First-principles data

Calculations on intermetallic KPd2Bi2 (space group C2/m) with r²SCAN+rVV10 yield a states at Fermi level with spin-orbit coupling of 0.47 per eV per atom.
With r2SCAN, we obtain for beta-LiPb a states at Fermi level with spin-orbit coupling of 0.33 per eV per atom.